Task: estimate the TASK result for an O vacancy near the interface of amorphous HfO2 on monolayer WSe2 (2.0 Å into the amorphous HfO2 from interface 2, at a site bonded to 3 Hf) (remark: one site in one model; one charge is only metastable; the defect moves or rebonds away from this site; the same calculation in HSE06 missed its lab check).
Answer: transition level above valence band of monolayer WSe2 (+1/0) -0.77 eV